{"compound": "Mg3Cd3S4Se2", "space_group": "P3m1, trigonal", "method": "PET-OMAD-S (machine-learned potential)", "arithmetic mean of the Voigt and Reuss shear moduli [GPa]": 15.05, "E_Hill [GPa]": 41.30, "elastic modulus C11 [GPa]": 75.54, "elastic modulus C12 [GPa]": 47.14, "elastic modulus C13 [GPa]": 39.19, "elastic modulus C33 [GPa]": 82.42}
{"compound": "Ca3Ta2O3Te4", "space_group": "P63, hexagonal", "method": "SevenNet-l3i5 (machine-learned potential)", "arithmetic mean of the Voigt and Reuss shear moduli [GPa]": 12.03, "E_Hill [GPa]": 32.88, "elastic modulus C11 [GPa]": 56.81, "elastic modulus C12 [GPa]": 32.48, "elastic modulus C13 [GPa]": 33.54, "elastic modulus C33 [GPa]": 58.30}
{"compound": "L12 Pd3Sn", "space_group": "Pm-3m", "method": "DFT (r2SCAN)", "arithmetic mean of the Voigt and Reuss shear moduli [GPa]": 62.22, "E_Hill [GPa]": 166.1, "elastic modulus C11 [GPa]": 231.2, "elastic modulus C12 [GPa]": 136.0, "elastic modulus C44 [GPa]": 74.45, "Poisson's ratio νH in the Hill approximation": 0.335}
{"compound": "Ni2CoAl4", "space_group": "R-3m", "method": "MACE-MPA-0 (machine-learned potential)", "remark": "doubtful: it relaxed to a cell whose proportions differ from the given one's by over 8%", "arithmetic mean of the Voigt and Reuss shear moduli [GPa]": 17.87, "E_Hill [GPa]": 50.76, "elastic modulus C11 [GPa]": 117.0, "elastic modulus C12 [GPa]": 106.8, "elastic modulus C13 [GPa]": 92.38, "elastic modulus C33 [GPa]": 140.9}
{"compound": "Cd2Zn2S3Se", "space_group": "R3m, rhombohedral", "method": "Stillinger-Weber (force field)", "arithmetic mean of the Voigt and Reuss shear moduli [GPa]": 39.46, "E_Hill [GPa]": 99.84, "elastic modulus C11 [GPa]": 125.1, "elastic modulus C12 [GPa]": 44.18, "elastic modulus C13 [GPa]": 41.25, "elastic modulus C33 [GPa]": 133.9}
{"compound": "FePS", "space_group": "P21/c", "method": "DFT (PBEsol)", "arithmetic mean of the Voigt and Reuss shear moduli [GPa]": 152.3, "E_Hill [GPa]": 358.5, "Poisson's ratio νH in the Hill approximation": 0.177, "longitudinal sound velocity vl (polycrystalline) [km/s]": 8.637, "polycrystalline shear wave velocity [km/s]": 5.410}
{"compound": "In4Sb3Se", "space_group": "Cmmm", "method": "MACE-MPA-0 (machine-learned potential)", "arithmetic mean of the Voigt and Reuss shear moduli [GPa]": 19.64, "E_Hill [GPa]": 51.40, "Poisson's ratio νH in the Hill approximation": 0.309, "longitudinal sound velocity vl (polycrystalline) [km/s]": 3.238, "polycrystalline shear wave velocity [km/s]": 1.703, "Debye characteristic temperature from elastic data [K]": 187.4}
{"compound": "AgAuZnSiTe4", "space_group": "I-4", "method": "DFT (PBEsol)", "arithmetic mean of the Voigt and Reuss shear moduli [GPa]": 17.22, "E_Hill [GPa]": 46.65, "elastic modulus C11 [GPa]": 66.92, "elastic modulus C12 [GPa]": 44.02, "elastic modulus C13 [GPa]": 47.37, "elastic modulus C33 [GPa]": 69.78}